Simulation summary

hexagonal La2O3(0001) hydroxylated to 10.0 OH groups/nm², surface O atom (bonded to 3 La, and to B of the adsorbate; 0.8 Å below the adsorbate-free surface's top heavy atom) beside reacted B2H6 (rearranged), at a coverage of 0.83/nm²; r²SCAN on r²SCAN+rVV10 geometries (remark: one of several forms of this termination; the surface is metastable, as it has a lower form; other products may be lower); net Bader charge of the oxygen atom in the ground state -1.53 e
amorphous HfO2 bearing 6.7 fluorine atoms per square nanometer, O atom (in CHO2; bonded to C, and to Hf of the surface; one of 2 alike) of reacted HCOOH (split into CHO2 (on Hf) and H (on O)), at a coverage of 0.84/nm²; r²SCAN on r²SCAN+rVV10 geometries (remark: one small patch, and a learned potential made the glass; the surface is metastable, as it has a lower form; other products may be lower); net Bader charge of the oxygen atom in the ground state -1.26 e; Bader atomic charge q(O) in the core-hole final state, hole charge counted -0.73 e; Bader electrons gained by the adsorbate upon core-hole creation (overestimates the charge transfer) 0.18; peak-to-peak variation of the initial-state oxygen 1s shift among like atoms 0.08 eV
adsorbate-free Y2O3(111) in the bixbyite structure, O atom (in CHO2; bonded to C, and to Y of the surface) of reacted HCOOH (split into CHO2 (on Y) and H (on O)), at a coverage of 0.52/nm²; r²SCAN on r²SCAN+rVV10 geometries (remark: other products may be lower); net Bader charge of the oxygen atom in the ground state -1.26 e
hydroxylated m-ZrO2(-111) slab with 4.5 bridge-bonded OH per nm² of surface, surface O atom (bonded to H and 2 Zr, and to Hf of the adsorbate; 0.2 Å below the adsorbate-free surface's top heavy atom) beside the adsorbed product of the step O-H* + O-HfCl3* → (O)2HfCl2* + HCl (earlier: HfCl4 binds at O-H and loses Cl as HCl), at a coverage of 0.75/nm²; r²SCAN on r²SCAN+rVV10 geometries (remark: the product may have lower forms); net Bader charge of the oxygen atom in the ground state -1.31 e; Bader atomic charge q(O) in the core-hole final state, hole charge counted -0.88 e